Simulation summary

Compound, Space group, Case, Theory, Remark, Result
ordered W₀.₆Mo₀.₄, #12, "biaxial ε∥ = -1.6%, (001) plane", PET-OMat-S (machine-learned potential), -, cell volume per atom 15.7 A^3/atom
Ga5Sb3Bi2, R3m, -, PET-OMat-S (machine-learned potential), -, K0 38 GPa
Se₃Cl₂, #14, uniaxially strained by +1.2% along [100], DFT (LDA), doubtful, mh* (harmonic average over directions) 1.739 m₀
W4SSe7, P3m1, "-3% uniaxial strain along [11-20], other dimensions held", HSE06@PBE, -, calculated energy gap 1.14 eV